First-principles data

According to PBE0-D3(BJ)/SMD//B3LYP-D4 with no outer waters, the aqueous conversion of [Sn(C2H6O7P2)(OH)(H2O)]⁻ (distorted seesaw, singlet, ligand bound by 2 phosphoryl O, protonated at alcohol O and phosphoryl O ×2) to [Sn(C2H5O7P2)(H2O)2]⁻ (seesaw, singlet, ligand bound by 2 phosphoryl O, protonated at alcohol O and phosphoryl O) (balanced by liquid water; ligand, in any protonation state: 1-hydroxyethane-1,1-diphosphonate) (remark: not checked against measurements) has a standard Gibbs energy change at 25 °C of 4.3 kJ/mol.
At the PBEsol level, W replacing Mo at the (114)[1-10] STGB in C11b MoSi$_{2}$ (1 solute atom per 0.81 nm²) (remark: not checked against measurements; the fracture surfaces are metastable) shows a Rice-Wang change in the work of separation per solute atom (negative if embrittling) (solute left where the cleavage finds it) of 0.28 eV.